Calculated properties

| compound | symmetry | case | theory | result |
|---|---|---|---|---|
| La$_2$STe$_2$ | #36 | (110) surface, 8.7 Å film | HSE06 | mean distance to the nearest neighbour 2.878 Å; distance between the film's outermost nuclei 8.442 Å; shortest distance between two atoms 2.644 Å |
| CaAu$_2$AgAl$_2$ | #164 | (11-20) surface, 6.6 Å film | r²SCAN | mean distance to the nearest neighbour 2.701 Å; distance between the film's outermost nuclei 4.581 Å; shortest distance between two atoms 2.548 Å |
| ScTiNi | #189 | (10-10) surface, 3.6 Å film | PBEsol | mean distance to the nearest neighbour 2.382 Å; distance between the film's outermost nuclei 3.148 Å; shortest distance between two atoms 2.218 Å |
| PdGeS3 | Cmc21 | sheet, 1 layer | r2SCAN+rVV10 | mean distance to the nearest neighbour 2.256 Å; height between the outermost atoms 8.408 Å; lattice constant a 3.452 Å; lattice constant b 5.960 Å |
| ZrAg$_4$ | #71 | (001) surface, 7.3 Å film | r²SCAN | mean distance to the nearest neighbour 2.856 Å; distance between the film's outermost nuclei 5.710 Å; shortest distance between two atoms 2.855 Å |
| Ta$_2$CN | #36 | (110) surface, 4.1 Å film | r²SCAN | mean distance to the nearest neighbour 2.076 Å; distance between the film's outermost nuclei 2.977 Å; shortest distance between two atoms 2.016 Å |
| CsCu$_5$Se$_3$ | #51 | (100) surface, 14.9 Å film | r²SCAN | mean distance to the nearest neighbour 2.513 Å; distance between the film's outermost nuclei 14.32 Å; shortest distance between two atoms 2.253 Å |
| LaTaN$_2$O | #26 | (110) surface, 9.9 Å film | HSE06 | mean distance to the nearest neighbour 2.006 Å; distance between the film's outermost nuclei 10.47 Å; shortest distance between two atoms 1.819 Å |
| LaRhCuZn | R3m | (11-20) surface, 8.5 Å film | r²SCAN | mean distance to the nearest neighbour 2.528 Å; distance between the film's outermost nuclei 6.652 Å; shortest distance between two atoms 2.445 Å |
| Ca2AuGe2 | C2/m | (010) surface, 6.6 Å film | r²SCAN | mean distance to the nearest neighbour 2.712 Å; distance between the film's outermost nuclei 4.736 Å; shortest distance between two atoms 2.393 Å |
| Ag2Cu3Al2 | C2/m | (001) surface, 6.9 Å film | r²SCAN | mean distance to the nearest neighbour 2.520 Å; distance between the film's outermost nuclei 5.522 Å; shortest distance between two atoms 2.434 Å |
| Y3C | Immm | (010) surface, 9.9 Å film | r²SCAN | mean distance to the nearest neighbour 2.410 Å; distance between the film's outermost nuclei 7.493 Å; shortest distance between two atoms 2.305 Å |